{"compound": "intermetallic NbRu5Al4 (110)", "space_group": "P4/mmm", "system": "8.6 Å film", "method": "DFT-HSE06", "remark": "doubtful: it includes the strain energy of another functional's geometry", "surface energy [J/m²]": 2.58}
{"compound": "In2Ga5Sb7 (indium gallium antimonide)", "space_group": "P1", "system": "substitutional S on the Sb site (S_Sb) (site 5 of 7), 1 in 14", "method": "AM05", "remark": "doubtful: it includes the strain energy of another functional's geometry", "substitution energy [eV]": 0.00}
{"compound": "TiPdSi (titanium palladium silicide)", "space_group": "Pnma", "system": "(110) slab, 4.8 Å film", "method": "DFT-r2SCAN", "mean distance to the nearest neighbour [Å]": 2.434, "distance between the film's outermost nuclei [Å]": 3.612, "shortest distance between two atoms [Å]": 2.363}
{"compound": "RbAg2Cl3 (rubidium silver chloride)", "system": "(010) film, about 8 Å thick (on the ordered crystal's own axes), with Au for the outermost Ag", "method": "DFT-HSE06", "ionization potential [eV]": 5.77}
{"compound": "Pb2CdS2Se", "space_group": "P1", "system": "(010) surface, 4.2 Å film", "method": "DFT-HSE06", "calculated smallest direct gap [eV]": 2.442}
{"compound": "CaMgLa4Se5S", "space_group": "Pm", "method": "DFT-r2SCAN", "density of states within about 0.4 eV of the Fermi level [states/eV per atom]": 0.384, "energy of mixing from CaMgLa4S6 and CaMgLa4Se6 in the P2/m structure [meV/atom]": 14.87}
{"compound": "MgAgBi", "space_group": "F-43m", "system": "(110) surface, 7.0 Å film", "method": "DFT-HSE06", "work function [eV]": 4.13}
{"compound": "TiSn3S6Se2", "space_group": "R-3m", "system": "neutral Se-on-Sn antisite, 24-atom cell, from the pure elements", "method": "DFT-r2SCAN", "defect formation energy [eV]": 2.15}
{"compound": "Eu2SiS4", "space_group": "P2_1/m", "method": "PBEsol+SOC", "remark": "doubtful", "largest spin moment on one atom [μB]": 6.607, "largest orbital moment on one atom, in size [μB]": 0.191}
{"compound": "RbK4F5 (rubidium potassium fluoride)", "space_group": "C2/m", "method": "r2SCAN+D4", "remark": "doubtful", "hole mass (harmonic mean over directions) [m_e]": 2.906}
{"compound": "intermetallic Y2CoZn (110)", "space_group": "Fm-3m", "system": "12.0 Å film", "method": "DFT (LDA)", "calculated band gap [eV]": 0.00}
{"compound": "intermetallic Ba4Ag2Ga", "space_group": "R-3m", "system": "neutral Ga vacancy (V_Ga), 28-atom cell, from the pure elements", "method": "OFR2", "remark": "doubtful: it includes the strain energy of another functional's geometry", "defect formation energy [eV]": 0.83}